Simulation summary

- hexagonal WN(10-10) in P6_3mc, 7.5 Å film: r2SCAN+rVV10 (remark: doubtful: it includes the strain energy of another functional's geometry) surface formation energy 1.74 J m-2
- orthorhombic Sc3Ta3Al2N2 in Amm2, point defect Zn_Al (11-fold site), 1 in 6: PBEsol a-axis lattice constant 8.611 Å, length of lattice vector b 3.236 Å, c-axis lattice parameter 10.98 Å, mean distance between the dopant and its 11 nearest neighbours 2.940 Å, volume change per atom -0.421 %
- zinc-blende Si0.5Ge0.5 in F-43m: r²SCAN (remark: doubtful: it includes the strain energy of another functional's geometry) mixing enthalpy (reference states: Si and Ge, both in space group Fd-3m) 22.75 meV per atom
- monoclinic SnPtS2Se2 in P2/m, ultrathin sheet, 3 layers: r2SCAN+D3(BJ) E_vac − E_CBM 4.84 eV